Simulation summary

Task: estimate the DFT-r2SCAN result for PtCo3B2 in Fmm2.
Answer: density of electronic states g(E) within roughly 0.2 eV on either side of the Fermi level 0.639 states/eV per atom, near-E_F spin polarization -59.59 % and maximum atom-resolved spin moment 1.484 μ_B

Q: What does LDA (VWN) give for In3Al3PSb5 in Pmm2?
A: The density of electronic states g(E) within roughly 0.4 eV on either side of the Fermi level is 0.403 states/eV per atom.

Task: estimate the DFT-HSE06 result for PbTaNO2 in Imma.
Answer: theoretical minimum vertical band gap 1.820 eV and harmonic average of the effective mass of holes over crystal directions 0.368 m_0

Q: What does MACE-MPA-0 (machine-learned potential) give for YSi3 in Pm-3m?
A: The cell volume per atom is 18.0 Å^3/atom.

Q: What does DFT-r2SCAN give for Ag2Li2TiS4 in I-42m?
A: The onset energy of strong light absorption (abs. coeff. 10/μm) is 2.510 eV, the reflectivity at 589 nm is 24.48 %, the n(589 nm) is 2.959, the extinction coefficient at 589 nm is 0.004, the n(193 nm) is 2.033 and the extinction coefficient at 193 nm is 0.940.

Q: What does MACE-MPA-0 (machine-learned potential) give for CrFePt6 in P4/mmm (+0.8% (110) biaxial strain)?
A: The cell volume per atom is 15.1 Å^3/atom.

Task: estimate the DFT-HSE06 result for CuBi2S4 in C2/m.
Answer: cell volume per atom 22.9 Å^3/atom

Q: What does DFT-HSE06 give for Ti2IrPtNi2Al2 in P-4m2?
A: The cell volume per atom is 13.6 Å^3/atom.